r²SCAN+U run on Na5MnOF5 (space group R3m, no. 160) finished: formation energy = -2.8 eV/atom
r2SCAN run on Hf3TiN5 (space group Cm) finished: formation energy = -1.9 eV/atom
r²SCAN+rVV10 run on LaZnSiSb (space group P-4m2, no. 115) finished: formation energy = -0.7 eV/atom
r2SCAN run on HfTiSiO6 (space group P2_12_12, no. 18) finished: formation energy = -3.3 eV/atom
r²SCAN+U run on NiFe3O5F (space group P2_1, no. 4) finished: formation energy = -1.7 eV/atom
r²SCAN+rVV10 run on ZnBe2S3 (space group Cmc2_1, no. 36) finished: formation energy = -1.1 eV/atom
r2SCAN run on Cu2PtSi (space group Pnma, no. 62) finished: formation energy = -0.2 eV/atom
r²SCAN+rVV10 run on eta-Mn3N2 finished: formation energy = -0.6 eV/atom; vs experiment: formation enthalpy -204.2 kJ/mol (tetragonal)
r²SCAN+rVV10 run on Mg2Cr2S5 (space group Cmc2_1, no. 36) finished: formation energy = -1.3 eV/atom
r²SCAN+U run on Mn2FeMoO6 (space group P1, no. 1) finished: formation energy = -1.9 eV/atom
HSE06+D3 run on Cu3SnO5 (space group P1, no. 1) finished: formation energy = -0.9 eV/atom
r²SCAN+rVV10 run on ZrSe2S (space group P21/m) finished: formation energy = -1.3 eV/atom
r2SCAN run on GaSiO2(BO3) (space group P2_1, no. 4) finished: formation energy = -2.5 eV/atom
r²SCAN+rVV10 run on ZnInTe (space group Pm, no. 6) finished: formation energy = -0.3 eV/atom
r²SCAN+rVV10 run on Cs2MnGaO4(OH)4 (space group P1, no. 1), no spin finished: formation energy = -1.5 eV/atom
r2SCAN run on Mn3O2Te (space group Ibam, no. 72) finished: formation energy = -1.4 eV/atom
r2SCAN run on Os4Ir2B5 (space group P63/mmc) finished: formation energy = -0.2 eV/atom
r²SCAN+rVV10 run on Ca2SnS4 (space group Cmcm, no. 63) finished: formation energy = -1.5 eV/atom
r²SCAN+rVV10 run on Pd2S (space group P-4m2, no. 115), no spin finished: formation energy = -0.2 eV/atom
r2SCAN run on ZnZrN (space group P4/nmm) finished: formation energy = -1.1 eV/atom
r2SCAN run on W2Si5 (space group I4/mmm, no. 139), no spin finished: formation energy = -0.1 eV/atom
r²SCAN+rVV10 run on BiSc3O6 (space group R-3m, no. 166) finished: formation energy = -3.0 eV/atom
r2SCAN run on ordered Ga0.5Al1.5O3 (space group Pna2_1, no. 33), no spin finished: formation energy = -3.0 eV/atom
r2SCAN run on TcAs4 (space group Cc, no. 9) finished: formation energy = -0.2 eV/atom